First-principles data

trigonal C3Ge2N3Zr8 [P-3m1, trigonal], neutral C-on-N antisite (site 2 of 2), 48-atom cell, from the pure elements by r2SCAN → formation energy 1.20 eV
monoclinic AsI5Pb4 (100) surface [C2/m, monoclinic], 9.6 Å film by PBEsol → surface energy 0.07 J/m²
tetragonal LaNb2O8Y [I-4, tetragonal] by HSE06 → volume 13.2 Å³ per atom
BaSi2 [P4332], (001) surface, 15.0 Å film by r2SCAN → surface energy 0.79 J/m²
Mo2V3Co [R-3m] by PET-OMat-S (machine-learned potential) → formation energy -0.01 eV per atom
cubic AlCu2Ti [Fm-3m, cubic], Re substituting for Ti, 1 in 8 by r2SCAN+SOC → substitution energy 2.78 eV
tetragonal Ge2O8TaY [I-4m2, tetragonal], neutral Ge-site vacancy (site 2 of 2), 36-atom cell, from the pure elements by SCAN (remark: doubtful: it includes the strain energy of another functional's geometry) → formation energy 10.06 eV
Ti2Fe3Pt4 [C2/m], (001) surface, 23.0 Å film by HISS → density of states within about 0.2 eV of the Fermi level 0.314 states/eV per atom, spin polarisation near the Fermi level 2.10 %, largest spin moment on one atom 3.572 μB
orthorhombic NNb3Si (110) surface [Cmcm, orthorhombic], 12.5 Å film by MACE-MPA-0 (machine-learned potential) → surface energy 2.07 J/m²
Au2Ga2Sn [P63/mmc], (0001) surface, 19.1 Å film by PBEsol → surface energy 0.84 J/m²
orthorhombic BiIn2O8Ru [Cmmm, orthorhombic] by PBEsol → density of states within about 0.4 eV of the Fermi level 0.297 states/eV per atom, spin polarisation near the Fermi level 32.15 %, largest spin moment on one atom 0.543 μB
trigonal AlInPt4Y2 (10-10) surface [P-3m1, trigonal], 3.8 Å film by PBEsol → work function 3.70 eV
tetragonal Mg2O3Zn [P42/mmc, tetragonal], Hg substituting for Zn, 1 in 8 by LDA (remark: doubtful: it includes the strain energy of another functional's geometry) → substitution energy 2.73 eV
tetragonal Ga4Ni3Y2Zn [P-4m2, tetragonal], neutral Zn-on-Ni antisite (4-fold site), 30-atom cell by r2SCAN → mean outward shift of the defect site's first shell of neighbours 0.107 Å, largest shift of a host atom 0.109 Å
trigonal CNTi3Zn [P-3m1, trigonal], B substituting for C, 1 in 8 by r2SCAN → density of states within about 0.4 eV of the Fermi level 0.443 states/eV per atom
monoclinic ordered HfSe1.2Te0.8 [Cm, monoclinic], freestanding sheet, 1 layer by vdW-DF2 (remark: doubtful: it includes the strain energy of another functional's geometry) → formation energy -1.01 eV per atom
tetragonal Al5Fe2Ti (100) surface [I4/mmm, tetragonal], 3.9 Å film by HSE06 (remark: doubtful) → density of states within about 0.2 eV of the Fermi level 0.307 states/eV per atom
NaBaAgSnSe4 [I-4], (100) surface, 7.4 Å film by optB88-vdW → computed smallest direct gap 1.644 eV
Mo2SSeTe2, Bi substituting for Se in a sheet, 1 in 6 by LDA → computed widest gap near the Fermi level 0.999 eV, computed gap between filled and empty levels 0.000 eV
ZrTiTa2Si8 [Pmm2], Hf substituting for Ta (site 2 of 2), 1 in 8 by HISS → density of states within about 0.4 eV of the Fermi level 0.299 states/eV per atom
Mo2VReTe8 [Imm2], neutral Te vacancy (site 3 of 4), 24-atom cell, from the pure elements by HSE06 (remark: doubtful: it includes the strain energy of another functional's geometry) → formation energy 3.05 eV
tetragonal In3La5 (101) surface [I4/mcm, tetragonal], 13.8 Å film by HISS → computed band gap 0.00 eV
Rb2ReFCl5 [I4mm] by B3LYP → computed widest gap near the Fermi level 2.837 eV, computed gap between filled and empty levels 2.837 eV, largest spin moment on one atom 1.632 μB
rhombohedral AlAs3Ga4N2 [R3m, rhombohedral], neutral N-site vacancy (next to 4 Ga), 30-atom cell by HSE06 → density of states within about 0.4 eV of the Fermi level 0.155 states/eV per atom